DFT results

With r2SCAN+rVV10, we obtain for 4 ML WS$_2$ with layer sequence (AbA)(BcB)(CaC)(BcB) (sites lettered from the bottom, anions in capitals) (remark: not checked against measurements) a valence band edge E$_v$ at the zone centre relative to the vacuum above the top surface of -5.325 eV, a proportion of the valence-band-edge state localised in layer 1 from the bottom of 6 %, a proportion of the valence-band-edge state localised in layer 2 from the bottom of 35 %, a proportion of the valence-band-edge state localised in layer 3 from the bottom of 47 %, a proportion of the valence-band-edge state localised in layer 4 from the bottom of 12 % and a CBM energy at the K point referenced to the top-surface vacuum level of -4.043 eV.
Calculations on a parallel bilayer of BN in Ab Bc stacking (at +4% biaxial strain, sites lettered from the bottom, anions in capitals) with r2SCAN+rVV10 (remark: not checked against measurements) yield a VBM at K relative to the vacuum level above of -6.096 eV, a proportion of the valence-band-edge state localised in layer 1 from the bottom of 100 %, a proportion of the valence-band-edge state localised in layer 2 from the bottom of 0.00 %, a CBM energy at the M point referenced to the top-surface vacuum level of -1.243 eV, a fraction of the CBM state localized on layer 1 from the bottom of 35 % and a fraction of the CBM state localized on layer 2 from the bottom of 65 %.